Formula  Case  Functional  Remark  Quadrupole coupling C_Q of ¹⁷O [MHz]
amorphous ternary oxide containing indium and gallium in a mole ratio of 2 to 1  O atom (bonded to 2 In and 1 Ga; 3.87 Å from the defect) at an O vacancy (charge +2; the missing O was bonded to 3 In and 1 Ga; nearest metals In at 2.3 Å, Ga at 2.4 Å, In at 2.5 Å, In at 3.2 Å and Ga at 3.5 Å)  HSE06 on r²SCAN geometries  such values missed their lab check; a learned potential made the glass  5.21
amorphous InGaZnO_x (In/Ga/Zn molar ratio 1/3/6)  O atom (bonded to 1 In, 1 Ga and 1 Zn at 1.80 to 2.20 Å), sample 8, generated by quenching, no defect introduced  LAK on r²SCAN geometries  such values missed their lab check; a learned potential made the glass  3.04